DFT results

crystal  symmetry  system  functional  remark  result
Al2BPAs2  P3m1  Zn substituting for Al (next to 3 As and 1 P), 1 in 8  HSE06  doubtful: it includes the strain energy of another functional's geometry  ΔE_sub 1.18 eV
BaPd6Si4  P-6m2  -  PBEsol+DMFT  -  highest long-lived on-site d-electron moment in the paramagnetic (PM) phase 0.024 μB; highest instantaneous on-site magnetic moment of the d electrons 0.740 μB
In3Se4  Fd-3m, No. 227  -  PET-MAD-S 1.6 (machine-learned potential)  -  polycrystalline shear modulus in the Voigt-Reuss-Hill approximation 15.26 GPa; Young's modulus (Voigt–Reuss–Hill average) 41.77 GPa; second-order elastic constant C11 66.47 GPa; second-order elastic constant C12 46.46 GPa; second-order elastic constant C44 20.24 GPa; maximum zone-centre vibrational frequency of the computational cell 181.3 1/cm
Au5Ag6Cu  Immm, No. 71  (001) face, 18.1 Å thick layer  HSE06  -  density of states within about 0.2 eV of the Fermi energy 0.221 states/eV per atom